First-principles data

Crystal; Symmetry; Case; Method; Remark; Result; expt.
Co1 Ir1 (112̄0) surface; R3̄m; 5.2 Å thick; DFT-PBE; -; "density of states within about 0.2 eV of the Fermi energy 1.469 states/eV per atom; electron spin polarization in an energy window around E_F -17.63 %; max. atomic spin moment m_s 1.744 Bohr magnetons"; -
WRuO4; Cmmm; (010) surface, 6.8 Å film; DFT-PBEsol; -; density of states within about 0.2 eV of the Fermi energy 0.548 states/eV per atom; -
indium phosphide (InP); -; slab cut parallel to the (101̄0) plane, ≈10 Å thick, P → Sb substitution at the outermost P sites; DFT (LDA); doubtful; density of states within about 0.2 eV of the Fermi energy 0.436 states/eV per atom; -
CsRb3; Fm-3m; (110) surface, 8.0 Å film; revPBE; doubtful: the k-mesh, or the interpolation on it, may be too coarse; density of states within about 0.2 eV of the Fermi energy 1.044 states/eV per atom; -
B2 CoFe; Pm3̄m; -; AM05; -; "density of states within about 0.2 eV of the Fermi energy 0.724 states/eV per atom; average Fermi velocity 3.786 10⁵ m/s; electron spin polarization in an energy window around E_F -55.64 %; max. atomic spin moment m_s 2.768 Bohr magnetons"; ordered moment 2.9 μB (for Fe, ordered alloy, neutron diffraction and magnetometer)
cobalt distannide (CoSn₂); -; slab cut parallel to the (101) plane, ≈8 Å thick, Sn → Bi substitution at the outermost Sn sites; PW91; -; density of states within about 0.2 eV of the Fermi energy 0.821 states/eV per atom; -
ZrSnS2Se2; P2/m; -; DFT (LDA); doubtful; density of states within about 0.2 eV of the Fermi energy 0.176 states/eV per atom; -
Y2BiO2; I4/mmm; (100) surface, 5.8 Å film; DFT (LDA); doubtful; density of states within about 0.2 eV of the Fermi energy 0.258 states/eV per atom; -
YSc4N5; I4/mmm; -; PW91; -; density of states within about 0.2 eV of the Fermi energy 0.024 states/eV per atom; -
Co1 Fe2 (100) surface; Fmmm; 4.2 Å thick; DFT-PBEsol; doubtful; density of states within about 0.2 eV of the Fermi energy 1.365 states/eV per atom; -
C49 TiSi2; Cmcm; (001) surface, 3.6 Å film; DFT-PBE; -; density of states within about 0.2 eV of the Fermi energy 0.739 states/eV per atom; -
C5 Ta4 Zr1 (100) surface; C2/m; 13.7 Å thick; DFT-r2SCAN; -; density of states within about 0.2 eV of the Fermi energy 0.303 states/eV per atom; -
CuO; -; (101) film, about 8 Å thick, with Se for the outermost O; DFT-r2SCAN; -; "density of states within about 0.2 eV of the Fermi energy 0.323 states/eV per atom; electron spin polarization in an energy window around E_F -3.24 %; max. atomic spin moment m_s 0.481 Bohr magnetons"; -
Si2CGe; R3m; (11-20) surface, 7.0 Å film; DFT-PBE; -; density of states within about 0.2 eV of the Fermi energy 0.210 states/eV per atom; -
ordered Si₁.₅Ge₀.₅C (100) surface; Imm2; 4.9 Å thick; DFT-r2SCAN; -; density of states within about 0.2 eV of the Fermi energy 0.482 states/eV per atom; -
magnesium tin nitride (MgSnN₂); P6̄m2; -; WC; doubtful; density of states within about 0.2 eV of the Fermi energy 0.057 states/eV per atom; -
WC-type molybdenum phosphide (112̄0) surface; -; 4.9 Å thick; DFT-PBEsol; doubtful; density of states within about 0.2 eV of the Fermi energy 0.396 states/eV per atom; -
4H-silver; -; -; DFT-r2SCAN; -; "density of states within about 0.2 eV of the Fermi energy 0.261 states/eV per atom; average Fermi velocity 14.40 10⁵ m/s"; -
PbGe; R-3m; (11-20) surface, 6.9 Å film; DFT (LDA); doubtful; density of states within about 0.2 eV of the Fermi energy 0.382 states/eV per atom; -
Cr1 N3 Ti2 (010) surface; Immm; 6.3 Å thick; DFT-PBE; -; "density of states within about 0.2 eV of the Fermi energy 0.366 states/eV per atom; electron spin polarization in an energy window around E_F 12.13 %; max. atomic spin moment m_s 2.380 Bohr magnetons"; -
C5 W6 (010) surface; C2/m; 9.1 Å thick; r2SCAN+rVV10; -; density of states within about 0.2 eV of the Fermi energy 0.435 states/eV per atom; -
Cu; Fm-3m; (111) surface, 10.3 Å film; DFT-PBEsol; -; density of states within about 0.2 eV of the Fermi energy 0.314 states/eV per atom; -
NaCl-type hafnium carbide; -; -; DFT-PBE; -; density of states within about 0.2 eV of the Fermi energy 0.142 states/eV per atom; -
Ag1 As2 Ni1 Sr1 (100) surface; I4̄m2; 8.5 Å thick; DFT-PBE; -; density of states within about 0.2 eV of the Fermi energy 0.510 states/eV per atom; -